| Compound | Space group | Case | Functional | Remark | Result |
|---|---|---|---|---|---|
| silicon | Fd-3m | ordered N-for-Si substitution (1 per 16 Si sites), Si15N (R3m), uncharged cell, stretched in the [111] direction with all other strains free to relax | DFT (PBEsol) | the cell distorts with no load, and only one orientation of that was followed | true tensile stress at 15% strain 15.8 GPa; true tensile stress at 17.5% strain 16.5 GPa; true tensile stress at 18.7% strain 16.5 GPa; true tensile stress at 20% strain 16.5 GPa; true tensile stress at 22.5% strain 15.3 GPa |
| CdS | P63mc | wurtzite structure, in tension along [0001], other stresses relaxed | RPBE | - | true tensile stress at 1% strain 0.61 GPa; true tensile stress at 2.5% strain 1.56 GPa; true tensile stress at 5% strain 3.14 GPa; true tensile stress at 7.5% strain 4.63 GPa; true tensile stress at 10% strain 5.89 GPa; true tensile stress at 12.5% strain 6.60 GPa |
| tungsten | Pm-3n | A15 structure, uniaxial tension along [110], all other stress components relaxed | RPBE | past the first instability in r2SCAN | true tensile stress at 17.5% strain 32.1 GPa; true tensile stress at 20% strain 32.7 GPa; true tensile stress at 22.5% strain 32.5 GPa; true tensile stress at 25% strain 31.7 GPa |
| ruthenium | P63/mmc | ordered Ti-for-Ru substitution (1 per 16 Ru sites), Ru15Ti (P-6m2), uncharged cell, stretched in the [0001] direction with all other strains free to relax | r2SCAN meta-GGA | run without spin, though a magnetic state lies lower at the highest stress | true tensile stress at 15% strain 35.5 GPa |
| TiN | Fm-3m | ordered alloy with W on 1 of 8 Ti sites, neutral Ti7WN8 cell of symmetry Fm-3m, in tension along [100], other stresses relaxed | RPBE | - | true tensile stress at 15% strain 27.8 GPa; true tensile stress at 17.5% strain 26.7 GPa |
| RuSi | Pm-3m | under a constant hydrostatic tension of 2 GPa, in tension along [111], other stresses relaxed, stress and strain counted from the hydrostatic state | RPBE | past the first instability in r2SCAN | true tensile stress at 22.5% strain 17.2 GPa; true tensile stress at 25% strain 17.4 GPa; true tensile stress at 27.5% strain 17.5 GPa; true tensile stress at 30% strain 17.5 GPa; true tensile stress at 32.5% strain 17.5 GPa; true tensile stress at 35% strain 17.5 GPa |
| indium phosphide | F-43m | ordered C-for-In substitution (1 per 8 In sites), In7CP8 (R3m), uncharged cell, stretched in the [111] direction with all other strains free to relax | r2SCAN meta-GGA | the cell distorts with no load, and only one orientation of that was followed | true tensile stress at 1% strain 0.82 GPa; true tensile stress at 2.5% strain 2.10 GPa; true tensile stress at 5% strain 4.21 GPa; true tensile stress at 7.5% strain 6.12 GPa; true tensile stress at 10% strain 7.75 GPa; true tensile stress at 12.5% strain 9.04 GPa |
| copper | Fm-3m | ordered Sc-for-Cu substitution (1 per 16 Cu sites), Cu15Sc (neutral, Im-3m), loaded in tension along [110] with the transverse and shear stresses relaxed | r2SCAN meta-GGA | - | true tensile stress at 7.5% strain 3.85 GPa; true tensile stress at 10% strain 2.65 GPa |
| titanium aluminide | P4/mmm | CuAu-type (L1_0), uniaxial strain along the (001) plane normal, no lateral relaxation | r2SCAN meta-GGA | run without spin, though a magnetic state lies lower at the highest stress; past the first instability in r2SCAN | true tensile stress at 24% strain 26.3 GPa; true tensile stress at 27% strain 27.5 GPa; true tensile stress at 30% strain 28.4 GPa; true tensile stress at 33% strain 28.9 GPa; true tensile stress at 36% strain 29.0 GPa; true tensile stress at 39% strain 28.7 GPa |
| molybdenum | Im-3m | ordered Y-for-Mo substitution (1 per 16 Mo sites), Mo15Y cell in Pm-3m, no net charge, uniaxial-stress tension in [100], other stress components zero | DFT (PBEsol) | - | true tensile stress at 1% strain 3.51 GPa; true tensile stress at 2.5% strain 8.41 GPa; true tensile stress at 5% strain 15.5 GPa; true tensile stress at 7.5% strain 20.7 GPa; true tensile stress at 10% strain 24.3 GPa; true tensile stress at 12.5% strain 24.6 GPa |
| beryllium | P63/mmc | stretched along [10-10], otherwise unconstrained | DFT (PBEsol) | - | true tensile stress at 1% strain 3.05 GPa; true tensile stress at 2.5% strain 7.35 GPa; true tensile stress at 5% strain 13.8 GPa; true tensile stress at 7.5% strain 19.4 GPa; true tensile stress at 10% strain 24.1 GPa; true tensile stress at 12.5% strain 27.9 GPa |
| TiO2 | I41/amd | anatase structure, in tension along [110], other stresses relaxed | r2SCAN meta-GGA | past the first instability in r2SCAN | true tensile stress at 37.5% strain 47.0 GPa; true tensile stress at 40% strain 47.4 GPa; true tensile stress at 42.5% strain 47.5 GPa; true tensile stress at 45% strain 47.4 GPa; true tensile stress at 47.5% strain 47.0 GPa; true tensile stress at 50% strain 46.4 GPa |